Computed values

ordered Cd0.25Hg0.25Zn0.5S (space group #156) (under biaxial strain of -2% in the (0001) plane) was studied in HSE06@PBE, where its computed smallest direct gap equals 1.592 eV.
Within PBE, HfMoS4 (space group #6) (same cell size and shape as WMoS4) is found to have a density of states within about 0.2 eV of the Fermi level of 0.493 states/eV per atom.
Within GFN1-xTB (tight binding), ordered Ge0.125Si0.875 (space group #38) (pressure: 1.5 GPa) (remark: without LO-TO splitting) is found to have a top optical phonon of 457 cm-1.
ordered Ba0.5Sr0.5HfO3 (space group #123) (+2% axial strain in the [110] direction) was studied in HSE06@PBE, where its computed smallest direct gap equals 5.559 eV.
Within PBE, CdZnSe2 (space group P3m1) is found to have a shear modulus (Hill average) of 18.82 GPa, a Young's modulus (Hill average) of 50.04 GPa, an elastic constant C11 of 72.92 GPa, an elastic constant C12 of 37.82 GPa and an elastic constant C13 of 31.90 GPa.
Within PBEsol, LaRu3Si2 (space group P6/mmm) (at 12 GPa) is found to have a computed band gap of 0.00 eV. Measurements on LaRu3Si2 (phase not stated) at ambient pressure find a band gap of 0 eV (a metal, no gap).
Within LDA, TaZn2 (space group #227) (same cell size and shape as HfZn2) is found to have a density of states at the Fermi level of 0.469 states/eV per atom.
Within PBE+U, LiMn5O8 (space group R3m) is found to have an energy of formation of -2.02 eV/atom.
BaWO3 (space group #221) was studied in PBEsol, where its volume equals 13.0 Å³/atom.
A sheet of InGaSe2 was studied in optB88-vdW (remark: doubtful), where its ionization energy equals 6.27 eV.
Within SevenNet-0 (machine-learned potential), Sr2MgWO6 (space group #87) is found to have a volume of 12.9 Å³/atom.
LiPS3 (space group #12) was studied in mBJ (remark: doubtful), where its hole mass (harmonic mean over directions) equals 1.305 m_e.